First-principles data

We ran GGA-PBEsol on Mn2Nb Laves phase (remark: doubtful) and found that its average volume per atom is 12.7 Å3/atom. When MgCo6Sn6 (P6/mmm) is calculated with r²SCAN, the electronic DOS in a window of about ±0.4 eV centered on the Fermi energy is 0.807 states/eV per atom. When CoCdNaF6 (P321, no. 150) is calculated with PBE+U, the ΔE_f is -2.49 eV/atom. We ran GGA-PBEsol on alpha-SnSe (Pnma, no. 62) and found that its m_e* is 0.13 mₑ. We ran GGA-PBE on K8SeS3 (Pm-3m, no. 221) and found that its Hill-averaged Poisson ratio is 0.276, its polycrystalline longitudinal sound velocity is 3.990 km s⁻¹, its transverse elastic wave velocity in the polycrystal is 2.219 km s⁻¹ and its Θ_D (elastic) is 223.5 K. We ran MACE-MPA-0 (machine-learned potential) on AuAg2Sn (P-6m2) and found that its Hill shear modulus is 12.65 GPa, its VRH Young's modulus is 35.65 GPa, its elastic tensor component C11 is 78.29 GPa, its elastic tensor component C12 is 59.24 GPa, its elastic tensor component C13 is 55.21 GPa and its elastic tensor component C33 is 98.76 GPa. When Cd6S3SeTe2 (P3m1, no. 156) is calculated with Stillinger-Weber (force field), the elastic tensor component C44 is 27.67 GPa. When Ru2PbSrO6 (I-42m, no. 121) ((110) plane strained biaxially by -0.5%) is calculated with optB88-vdW, the electronic DOS in a window of about ±0.2 eV centered on the Fermi energy is 0.607 states/eV per atom, the spin polarisation near the Fermi level is -22.71 % and the maximum local spin moment is 0.895 μ_B. When a sheet of CdSnSSe (ε_biax = -0.8% in plane) is calculated with LDA, the minimum optical phonon frequency ω_min at the Γ point (imaginary modes negative) is 56.18 1/cm. We ran GGA-PBEsol on NbTi2HfN4 (P2/m, no. 10) (at 8 gigapascals) and found that its lattice constant a is 5.251 angstrom, its b-axis lattice constant is 3.029 angstrom, its lattice parameter c is 5.265 angstrom, its density is 8.892 g cm⁻³, its average distance from each atom to its closest neighbor is 2.125 angstrom and its shortest Ti–neighbor distance in the first coordination shell is 2.104 angstrom. We ran PET-MAD-S 1.6 (machine-learned potential) on GaAlAs2 (P3m1) and found that its elastic tensor component C44 is 32.36 GPa, its Hill-averaged Poisson ratio is 0.251, its Vickers hardness H_V from an empirical formula is 6.039 GPa, its polycrystalline longitudinal sound velocity is 5.190 km s⁻¹, its transverse elastic wave velocity in the polycrystal is 2.991 km s⁻¹ and its Θ_D (elastic) is 348.2 K. When TaVSe5 (Pm) (at 9 GPa) is calculated with LDA, the average volume per atom is 18.2 Å3/atom.